crystal	symmetry	method	result
Ca<sub>2</sub>MgPt<sub>3</sub> intermetallic	No. 166	r2SCAN	electric field gradient (EFG) V<sub>zz</sub> at calcium nuclei -0.07 ×10²¹ V/m²; electric field gradient asymmetry η at the calcium nucleus 0.00; absolute value of eQV_zz/h at the calcium nucleus 0.071 MHz; highest nuclear quadrupole resonance frequency of calcium 0.015 MHz; electric field gradient (EFG) V<sub>zz</sub> at magnesium nuclei -2.58 ×10²¹ V/m²; electric field gradient asymmetry η at the magnesium nucleus 0.00
O8 Pb1 Te2 U1	No. 14	r2SCAN+rVV10 shifted to the HSE06 gap	RI at 589 nm (19° from the c axis) 2.16; refractive index along the b axis at 589 nm 2.26; 589 nm refractive index along an indicatrix axis inclined at 24° to a 2.29
Ta<sub>3</sub>Ga intermetallic	No. 63	r2SCAN	occupation n_5d per Ta atom 4.0; mean energy of the filled tantalum 5d states measured from the Fermi level -2.13 eV; occupation n_4s per Ga atom 1.1; mean energy of the filled gallium 4s states measured from the Fermi level -7.49 eV; occupation n_4p per Ga atom 2.5; mean energy of the filled gallium 4p states measured from the Fermi level -3.18 eV
RbNaAl<sub>2</sub>Cl<sub>8</sub> (rubidium sodium aluminum chloride)	No. 148	r2SCAN+rVV10	theoretical minimum direct band gap 6.20 eV
C<sub>10</sub>H<sub>18</sub>N<sub>8</sub>O<sub>14</sub>U	No. 2	r2SCAN+rVV10	⟨V<sub>Bader</sub>⟩(U) 14.6 Å³; ⟨V<sub>Bader</sub>⟩(C) 9.9 Å³; ⟨V<sub>Bader</sub>⟩(O) 15.7 Å³; ⟨V<sub>Bader</sub>⟩(N) 8.3 Å³; ⟨V<sub>Bader</sub>⟩(H) 5.8 Å³
SrAu<sub>2</sub>Si (strontium gold silicide)	No. 63	r2SCAN	minimum gold–silicon bond distance d<sub>min</sub> 2.48 Å; minimum strontium–silicon bond distance d<sub>min</sub> 3.20 Å
YScZn<sub>2</sub> intermetallic	No. 123	r2SCAN	volume-normalised absorption cross-section of a small spherical particle in water over 400–700 nm 17 μm²/μm³; volume-normalised absorption cross-section of a small spherical particle in water over 700–1350 nm 6.4 μm²/μm³
Sc<sub>3</sub>RhGa<sub>5</sub> intermetallic	No. 189	r2SCAN	Im ε<sub>inter</sub> at ħω = 0.5 eV 50; Im ε<sub>inter</sub> at ħω = 0.75 eV 36; Im ε<sub>inter</sub> at ħω = 1 eV 31; Im ε<sub>inter</sub> at ħω = 1.25 eV 20; Im ε<sub>inter</sub> at ħω = 1.5 eV 17; Im ε<sub>inter</sub> at ħω = 2 eV 23
Ca<sub>6</sub>MgGa<sub>2</sub> intermetallic	No. 71	r2SCAN	plasma frequency 1.79 eV; rms electron group velocity at E<sub>F</sub> 2.70 ×10⁵ m/s; ρλ 45.0 ×10⁻¹⁶ Ω m²; lowest free-carrier plasma energy 1.69 eV; Drude plasma energy (maximum over directions) 1.91 eV; best-axis ρλ 43.1 ×10⁻¹⁶ Ω m²
In3 Na4 Sb1 Se8	No. 166	r2SCAN+rVV10	occupation n_5s per In atom 1.0; indium 5s band centre (filled states only, valence band top at zero) -6.14 eV; occupation n_5p per In atom 1.6; occupation n_5s per Sb atom 2.0; antimony 5s band centre (filled states only, valence band top at zero) -7.85 eV; occupation n_5p per Sb atom 2.3
Cs2U2S5	Cmce	r2SCAN+rVV10	electric field gradient (EFG) V<sub>zz</sub> at cesium nuclei -11.1 ×10²¹ V/m²; electric field gradient asymmetry η at the cesium nucleus 0.42; absolute value of eQV_zz/h at the cesium nucleus 0.920 MHz; highest nuclear quadrupole resonance frequency of cesium 0.193 MHz
Nd4S3Br6	C2/c	r2SCAN+rVV10	C<sub>11</sub> 72.8 GPa; C<sub>12</sub> 36.1 GPa; C<sub>13</sub> 33.8 GPa; C<sub>22</sub> 70.7 GPa; C<sub>23</sub> 48.1 GPa; C<sub>33</sub> 93.3 GPa